Relaxed structures from a DFT study of these cases:
- the reaction Al* + F* + CF3COOH(g) → Al(CF3COO)* + HF(g) at the added Al atom (originally bonded to 5 F) on α-AlF3(01-12) with one added AlF3 unit
- the reaction Al(CF3COO)* + 2 F* → AlF2(CF3COO)(g) at the added Al atom (originally bonded to 5 F) on α-AlF3(01-12) with one added AlF3 unit
- the reaction Al* + 3 F* → AlF3(g) at the added Al atom (originally bonded to 5 F) on α-AlF3(01-12) with one added AlF3 unit
- the reaction Al* + 3 F* + CF3COOH(g) → AlF2(CF3COO)(g) + HF(g) at the added Al atom (originally bonded to 5 F) on α-AlF3(01-12) with one added AlF3 unit
- the etch reaction AlF3(s) + CF3COOH(g) → AlF2(CF3COO)(g) + HF(g) of bulk AlF3 (R-3c)
- the added Al atom (originally bonded to 5 F) carrying 1 CF3COO (the surface has 1 F fewer) on α-AlF3(01-12) with one added AlF3 unit

They can include metastable forms and reference structures, such as a clean host or a free molecule. Learned potentials proposed many of the starting structures, and made any amorphous part.

A slab (Al49C2F149O2), relaxed in r2SCAN+rVV10 with the first 56 atoms held:
202
Lattice="13.872 0 0 0.5614 13.8607 0 0 0 32.5" pbc="T T F"
F 6.68 0.451 6
F 13.616 0.451 6.001
F 3.353 3.916 6
F 10.285 3.914 6.001
F 6.958 7.379 6.001
F 13.898 7.383 6
F 3.633 10.847 6
F 10.57 10.849 6.001
F 1.965 0.369 7.363
F 8.901 0.369 7.363
F 3.991 1.794 7.396
F 10.927 1.794 7.397
F 5.574 3.834 7.363
F 12.509 3.834 7.362
F 0.663 5.26 7.395
F 7.6 5.259 7.396
F 2.246 7.3 7.363
F 9.181 7.299 7.362
F 4.272 8.725 7.396
F 11.207 8.725 7.395
F 5.854 10.765 7.363
F 12.791 10.765 7.363
F 0.944 12.19 7.396
F 7.88 12.19 7.396
Al 0.153 0.141 7.579
Al 7.089 0.141 7.579
Al 3.762 3.606 7.579
Al 10.697 3.606 7.58
Al 0.434 7.072 7.579
Al 7.37 7.071 7.579
Al 4.042 10.536 7.579
Al 10.978 10.537 7.579
Al 3.605 0.18 7.966
Al 10.541 0.18 7.967
Al 0.277 3.646 7.966
Al 7.214 3.645 7.967
Al 3.886 7.111 7.966
Al 10.822 7.111 7.965
Al 0.559 10.576 7.966
Al 7.494 10.576 7.966
F 6.93 1.913 8.076
F 13.866 1.913 8.076
F 2.002 3.298 8.083
F 8.938 3.297 8.086
F 3.603 5.378 8.076
F 10.539 5.378 8.075
F 5.611 6.763 8.085
F 12.546 6.763 8.082
F 7.211 8.843 8.075
F 14.147 8.843 8.077
F 2.283 10.227 8.084
F 9.219 10.228 8.083
F 3.883 12.308 8.076
F 10.819 12.308 8.077
F 5.891 13.693 8.084
F 12.827 13.693 8.084
F 4.114 3.345 9.447
F 11.05 3.342 9.418
F 7.755 6.803 9.42
F 4.422 10.268 9.419
F 11.352 10.271 9.424
F 1.093 13.725 9.416
F 8.032 13.738 9.427
F 0.788 6.823 9.465
F 3.298 0.604 9.616
F 10.226 0.607 9.615
F 6.939 4.065 9.622
F 13.864 4.093 9.601
F 3.565 7.537 9.608
F 10.529 7.535 9.619
F 7.179 10.999 9.615
F 14.117 10.979 9.62
F 0.677 2.005 10.85
F 5.742 7.531 10.848
F 5.466 0.597 10.879
F 12.393 0.597 10.876
F 7.641 2.013 10.902
F 9.079 4.082 10.946
F 4.286 5.471 10.876
F 11.211 5.481 10.89
F 7.882 8.947 10.887
F 2.406 10.988 10.87
F 9.34 10.996 10.878
F 4.557 12.407 10.874
F 11.49 12.412 10.877
F 2.135 4.044 11.005
F 12.679 7.532 10.951
F 0.941 8.931 10.954
Al 0.276 0.269 11.129
Al 7.215 0.277 11.146
Al 10.819 3.739 11.141
Al 7.486 7.204 11.136
Al 4.156 10.668 11.135
Al 11.092 10.673 11.142
Al 3.91 3.733 11.192
Al 0.556 7.192 11.233
Al 10.677 0.279 11.346
Al 0.396 3.731 11.309
Al 4.027 7.204 11.325
Al 3.751 0.273 11.351
Al 7.364 3.741 11.373
Al 10.959 7.214 11.361
Al 0.693 10.667 11.357
Al 7.628 10.676 11.352
F 12.521 3.375 11.513
F 3.503 2.026 11.635
F 10.416 2.04 11.62
F 5.635 3.374 11.583
F 7.094 5.506 11.619
F 14.02 5.474 11.625
F 2.289 6.856 11.612
F 9.202 6.884 11.604
F 3.774 8.971 11.601
F 10.698 8.979 11.617
F 5.874 10.353 11.613
F 12.806 10.359 11.617
F 7.381 12.44 11.617
F 14.316 12.437 11.605
F 2.554 13.81 11.606
F 9.49 13.805 11.618
F 6.907 0.741 12.89
F 13.84 0.743 12.867
F 3.769 4.18 12.928
F 10.66 4.196 12.916
F 7.181 7.661 12.876
F 3.846 11.138 12.873
F 10.774 11.146 12.878
F 0.531 3.388 13.048
F 4.473 6.968 13.024
F 14.171 7.555 12.998
F 7.736 3.491 13.107
F 11.319 6.947 13.08
F 1.095 10.42 13.066
F 8.012 10.406 13.075
F 4.716 13.836 13.065
F 11.63 13.854 13.064
F 2.422 7.599 14.321
F 2.128 0.635 14.361
F 9.063 0.637 14.436
F 4.361 2.104 14.397
F 11.253 2.138 14.352
F 0.861 5.482 14.417
F 9.324 7.592 14.414
F 4.558 9.09 14.415
F 11.478 9.09 14.441
F 5.999 11.047 14.423
F 12.93 11.066 14.386
F 1.254 12.522 14.376
F 8.159 12.542 14.419
Al 0.395 0.374 14.5
Al 7.313 0.416 14.54
F 7.9 5.613 14.473
Al 7.587 7.348 14.528
Al 4.255 10.826 14.522
Al 11.195 10.824 14.525
Al 10.934 3.859 14.589
F 5.769 4.14 14.556
F 2.306 3.399 14.682
Al 4.039 3.839 14.671
Al 0.587 3.764 14.807
Al 0.707 7.295 14.757
Al 4.152 7.337 14.816
Al 3.896 0.404 14.892
Al 10.837 0.396 14.892
F 12.682 4.04 14.945
Al 11.089 7.338 14.911
Al 0.823 10.786 14.893
Al 7.764 10.795 14.914
Al 7.514 3.862 14.971
F 3.743 5.577 14.995
F 5.691 0.075 15.133
F 12.637 0.062 15.068
F 9.316 3.504 15.111
F 10.756 5.524 15.111
F 5.948 7.012 15.076
F 12.853 6.997 15.101
F 0.483 9.036 15.087
F 7.444 8.994 15.132
F 2.637 10.486 15.108
F 9.565 10.499 15.099
F 4.129 12.47 15.135
F 11.067 12.469 15.149
F 0.261 2.008 15.185
F 7.192 2.056 15.16
F 3.884 7.699 16.443
F 3.511 0.848 16.456
F 10.601 0.885 16.465
F 3.819 3.707 16.533
O 1.195 6.9 16.508
F 10.774 7.718 16.502
F 7.474 11.209 16.498
F 0.525 11.275 16.457
F 0.969 3.994 16.586
F 7.325 4.258 16.575
Al 2.452 4.067 17.543
C 1.936 6.84 17.499
F 1.93 9.199 17.734
O 2.488 5.786 17.94
C 2.049 8.073 18.423
F 2.329 3.099 18.836
F 3.176 8.08 19.111
F 1.017 7.988 19.284

A slab (Al49C2F149O2), relaxed in r2SCAN+rVV10 with the first 56 atoms held:
202
Lattice="13.872 0 0 0.5614 13.8607 0 0 0 32.5" pbc="T T F"
F 6.68 0.451 6
F 13.616 0.451 6.001
F 3.353 3.916 6
F 10.285 3.914 6.001
F 6.958 7.379 6.001
F 13.898 7.383 6
F 3.633 10.847 6
F 10.57 10.849 6.001
F 1.965 0.369 7.363
F 8.901 0.369 7.363
F 3.991 1.794 7.396
F 10.927 1.794 7.397
F 5.574 3.834 7.363
F 12.509 3.834 7.362
F 0.663 5.26 7.395
F 7.6 5.259 7.396
F 2.246 7.3 7.363
F 9.181 7.299 7.362
F 4.272 8.725 7.396
F 11.207 8.725 7.395
F 5.854 10.765 7.363
F 12.791 10.765 7.363
F 0.944 12.19 7.396
F 7.88 12.19 7.396
Al 0.153 0.141 7.579
Al 7.089 0.141 7.579
Al 3.762 3.606 7.579
Al 10.697 3.606 7.58
Al 0.434 7.072 7.579
Al 7.37 7.071 7.579
Al 4.042 10.536 7.579
Al 10.978 10.537 7.579
Al 3.605 0.18 7.966
Al 10.541 0.18 7.967
Al 0.277 3.646 7.966
Al 7.214 3.645 7.967
Al 3.886 7.111 7.966
Al 10.822 7.111 7.965
Al 0.559 10.576 7.966
Al 7.494 10.576 7.966
F 6.93 1.913 8.076
F 13.866 1.913 8.076
F 2.002 3.298 8.083
F 8.938 3.297 8.086
F 3.603 5.378 8.076
F 10.539 5.378 8.075
F 5.611 6.763 8.085
F 12.546 6.763 8.082
F 7.211 8.843 8.075
F 14.147 8.843 8.077
F 2.283 10.227 8.084
F 9.219 10.228 8.083
F 3.883 12.308 8.076
F 10.819 12.308 8.077
F 5.891 13.693 8.084
F 12.827 13.693 8.084
F 11.078 3.354 9.433
F 0.807 6.831 9.416
F 7.749 6.811 9.424
F 4.414 10.259 9.422
F 11.344 10.277 9.429
F 8.032 13.736 9.422
F 1.083 13.769 9.442
F 4.123 3.35 9.451
F 3.284 0.613 9.603
F 10.228 0.612 9.615
F 13.854 4.008 9.62
F 6.929 4.073 9.619
F 3.563 7.526 9.613
F 10.51 7.539 9.614
F 14.113 10.945 9.622
F 7.175 10.999 9.616
F 5.458 0.596 10.846
F 4.557 12.393 10.845
F 12.39 0.607 10.897
F 7.624 2.017 10.885
F 9.09 4.091 10.914
F 4.278 5.47 10.912
F 11.22 5.5 10.897
F 5.729 7.527 10.857
F 12.664 7.579 10.906
F 7.873 8.957 10.894
F 2.397 10.968 10.893
F 9.331 11.009 10.893
F 11.482 12.42 10.887
F 2.135 4.055 10.951
F 0.944 8.925 10.959
Al 7.203 0.285 11.138
F 0.679 2.014 11.062
Al 0.541 7.201 11.144
Al 7.477 7.212 11.139
Al 4.149 10.664 11.138
Al 11.084 10.685 11.147
Al 0.267 0.246 11.187
Al 3.9 3.727 11.202
Al 10.834 3.755 11.158
Al 3.744 0.26 11.315
Al 4.016 7.202 11.342
Al 10.672 0.294 11.351
Al 7.372 3.748 11.357
Al 0.413 3.767 11.36
Al 10.947 7.232 11.352
Al 0.681 10.652 11.373
Al 7.617 10.686 11.358
F 13.966 5.524 11.486
F 3.504 2.01 11.623
F 10.423 2.061 11.618
F 5.632 3.393 11.601
F 12.543 3.413 11.619
F 7.1 5.511 11.619
F 2.26 6.862 11.6
F 9.194 6.897 11.611
F 3.764 8.969 11.608
F 10.675 8.991 11.615
F 12.793 10.339 11.625
F 5.864 10.355 11.621
F 7.367 12.45 11.614
F 14.297 12.39 11.565
F 2.566 13.768 11.582
F 9.474 13.826 11.613
F 13.821 0.495 12.916
F 6.855 0.748 12.885
F 3.66 4.143 12.94
F 10.638 4.231 12.924
F 14.112 7.483 12.942
F 7.15 7.688 12.87
F 3.835 11.151 12.883
F 10.781 11.154 12.889
F 4.754 13.782 13.017
F 11.016 0.018 13.069
F 7.823 3.468 13.061
F 0.702 3.869 13.122
F 4.424 6.98 13.051
F 11.319 6.978 13.076
F 1.046 10.378 13.105
F 7.982 10.441 13.091
F 2.138 0.642 14.204
F 4.311 2.082 14.291
F 5.818 4.155 14.279
F 9.002 0.654 14.417
F 11.216 2.178 14.364
F 7.905 5.648 14.384
F 2.346 7.499 14.359
F 9.294 7.639 14.404
F 4.511 9.089 14.412
F 11.441 9.108 14.436
Al 7.254 0.457 14.542
Al 7.556 7.369 14.52
Al 4.224 10.83 14.536
Al 11.166 10.848 14.547
F 12.914 11.036 14.483
F 5.957 11.065 14.46
F 1.232 12.474 14.473
F 8.064 12.579 14.463
Al 0.374 0.35 14.647
F 0.096 2.11 14.608
Al 10.924 3.894 14.6
Al 0.627 7.304 14.622
Al 4.112 3.846 14.666
Al 3.83 0.417 14.759
Al 10.79 0.43 14.894
F 2.353 3.467 14.947
Al 0.588 3.757 14.948
Al 7.508 3.902 14.884
Al 4.13 7.326 14.875
Al 11.036 7.37 14.907
Al 7.73 10.812 14.936
F 12.663 4.127 14.99
F 3.802 5.564 15.018
Al 0.81 10.775 14.96
F 12.545 0.068 15.077
F 7.144 2.1 15.138
F 9.299 3.549 15.116
F 0.884 5.568 15.076
F 10.719 5.572 15.1
F 5.938 7.027 15.103
F 12.829 7.04 15.106
F 7.41 9.015 15.131
F 2.627 10.482 15.14
F 9.529 10.522 15.107
F 4.089 12.518 15.15
F 11.014 12.49 15.147
F 5.598 0.155 15.178
F 0.523 8.959 15.167
F 0.862 0.585 16.345
F 3.277 1.01 16.386
O 4.546 3.591 16.422
F 10.485 0.926 16.455
F 7.274 4.345 16.468
F 3.779 7.732 16.452
F 10.751 7.753 16.5
F 7.44 11.21 16.525
F 0.533 11.124 16.558
F 0.754 3.161 16.677
Al 1.838 1.778 17.302
C 4.048 3.617 17.566
O 2.99 3.07 17.934
F 5.268 5.55 18.151
C 4.854 4.387 18.642
F 1.448 1.155 18.763
F 5.91 3.649 18.991
F 4.111 4.612 19.72

A slab (Al49C2F149O2), relaxed in r2SCAN+rVV10 with the first 56 atoms held:
202
Lattice="13.872 0 0 0.5614 13.8607 0 0 0 32.5" pbc="T T F"
F 6.68 0.451 6
F 13.616 0.451 6.001
F 3.353 3.916 6
F 10.285 3.914 6.001
F 6.958 7.379 6.001
F 13.898 7.383 6
F 3.633 10.847 6
F 10.57 10.849 6.001
F 1.965 0.369 7.363
F 8.901 0.369 7.363
F 3.991 1.794 7.396
F 10.927 1.794 7.397
F 5.574 3.834 7.363
F 12.509 3.834 7.362
F 0.663 5.26 7.395
F 7.6 5.259 7.396
F 2.246 7.3 7.363
F 9.181 7.299 7.362
F 4.272 8.725 7.396
F 11.207 8.725 7.395
F 5.854 10.765 7.363
F 12.791 10.765 7.363
F 0.944 12.19 7.396
F 7.88 12.19 7.396
Al 0.153 0.141 7.579
Al 7.089 0.141 7.579
Al 3.762 3.606 7.579
Al 10.697 3.606 7.58
Al 0.434 7.072 7.579
Al 7.37 7.071 7.579
Al 4.042 10.536 7.579
Al 10.978 10.537 7.579
Al 3.605 0.18 7.966
Al 10.541 0.18 7.967
Al 0.277 3.646 7.966
Al 7.214 3.645 7.967
Al 3.886 7.111 7.966
Al 10.822 7.111 7.965
Al 0.559 10.576 7.966
Al 7.494 10.576 7.966
F 6.93 1.913 8.076
F 13.866 1.913 8.076
F 2.002 3.298 8.083
F 8.938 3.297 8.086
F 3.603 5.378 8.076
F 10.539 5.378 8.075
F 5.611 6.763 8.085
F 12.546 6.763 8.082
F 7.211 8.843 8.075
F 14.147 8.843 8.077
F 2.283 10.227 8.084
F 9.219 10.228 8.083
F 3.883 12.308 8.076
F 10.819 12.308 8.077
F 5.891 13.693 8.084
F 12.827 13.693 8.084
F 11.07 3.343 9.421
F 0.809 6.81 9.417
F 7.746 6.805 9.424
F 4.425 10.253 9.41
F 11.354 10.273 9.426
F 8.043 13.73 9.418
F 4.118 3.351 9.461
F 1.08 13.754 9.457
F 3.278 0.623 9.598
F 10.249 0.604 9.622
F 6.909 4.064 9.618
F 13.854 4.063 9.615
F 3.568 7.519 9.616
F 10.498 7.54 9.611
F 7.183 11 9.615
F 14.114 10.999 9.615
F 5.471 0.591 10.837
F 4.567 12.398 10.823
F 12.408 0.608 10.946
F 0.671 2.013 10.938
F 7.625 2.011 10.888
F 9.063 4.07 10.884
F 4.267 5.467 10.934
F 11.201 5.49 10.878
F 5.731 7.522 10.869
F 12.661 7.543 10.863
F 7.877 8.946 10.887
F 0.946 8.951 10.876
F 2.41 10.988 10.867
F 9.346 10.998 10.885
F 11.499 12.416 10.888
F 2.138 4.058 10.955
Al 7.22 0.276 11.131
Al 10.81 3.747 11.138
Al 0.541 7.216 11.131
Al 7.48 7.203 11.141
Al 4.161 10.664 11.117
Al 11.1 10.678 11.144
Al 0.288 0.274 11.213
Al 3.89 3.726 11.223
Al 3.755 0.265 11.29
Al 0.405 3.755 11.345
Al 4.015 7.201 11.349
Al 10.951 7.218 11.346
Al 7.633 10.674 11.35
Al 10.689 0.285 11.363
Al 7.355 3.741 11.361
Al 0.696 10.675 11.353
F 3.511 2.003 11.634
F 10.42 2.048 11.618
F 5.622 3.388 11.608
F 12.519 3.429 11.591
F 7.099 5.505 11.62
F 14.015 5.525 11.587
F 2.256 6.895 11.611
F 9.198 6.892 11.612
F 3.773 8.973 11.601
F 10.702 8.981 11.615
F 12.814 10.348 11.617
F 5.877 10.354 11.608
F 7.384 12.44 11.614
F 14.322 12.425 11.626
F 2.585 13.784 11.606
F 9.492 13.812 11.615
F 3.856 11.15 12.849
F 6.888 0.738 12.873
F 10.509 4.219 12.877
F 7.167 7.666 12.88
F 14.084 7.687 12.864
F 10.797 11.147 12.883
F 0.055 0.664 12.975
F 3.681 4.105 12.983
F 4.778 13.785 12.99
F 11.067 0.01 13.08
F 0.718 3.539 13.055
F 7.74 3.477 13.088
F 4.417 6.948 13.054
F 11.338 6.95 13.066
F 1.084 10.397 13.076
F 8.02 10.401 13.072
F 4.573 9.061 14.344
F 9.066 0.647 14.398
F 2.211 0.66 14.375
F 4.306 2.048 14.44
F 11.214 2.168 14.405
F 0.92 5.646 14.43
F 2.375 7.616 14.359
F 9.313 7.586 14.404
F 11.477 9.091 14.405
F 6.008 11.035 14.41
F 1.269 12.521 14.433
F 8.168 12.539 14.401
Al 7.338 0.413 14.51
Al 10.896 3.899 14.53
F 5.743 4.088 14.484
F 12.627 4.179 14.494
F 7.867 5.612 14.46
Al 7.57 7.347 14.532
Al 0.637 7.377 14.51
Al 4.271 10.774 14.482
Al 11.203 10.828 14.534
F 12.949 11.047 14.465
Al 3.944 0.329 14.721
Al 0.429 0.402 14.715
Al 4.007 3.831 14.751
Al 10.838 0.415 14.909
F 2.275 3.487 14.94
Al 0.524 3.894 14.871
Al 7.482 3.858 14.945
Al 4.134 7.328 14.872
Al 11.076 7.346 14.903
Al 0.854 10.804 14.921
Al 7.777 10.79 14.908
F 0.169 2.127 15.028
F 5.692 0.052 15.097
F 12.604 0.075 15.112
F 7.178 2.035 15.149
F 9.283 3.542 15.102
F 3.773 5.575 15.064
F 10.733 5.552 15.125
F 5.941 7.023 15.102
F 12.879 7.045 15.092
F 0.516 9.009 15.141
F 7.449 8.997 15.14
F 2.665 10.461 15.087
F 9.571 10.492 15.104
F 4.137 12.446 15.075
F 11.057 12.471 15.142
F 3.834 7.814 16.437
F 0.988 0.35 16.518
F 3.639 0.578 16.493
F 10.508 0.856 16.481
F 7.252 4.235 16.549
F 0.394 4.251 16.502
F 10.785 7.771 16.484
F 0.62 11.199 16.52
F 7.467 11.237 16.481
O 4.106 3.541 16.618
Al 2.281 0.833 17.551
C 3.352 3.466 17.595
O 2.502 2.555 17.842
F 4.092 5.617 18.245
C 3.47 4.545 18.702
F 2.903 13.808 18.907
F 2.269 4.881 19.154
F 4.181 4.013 19.707
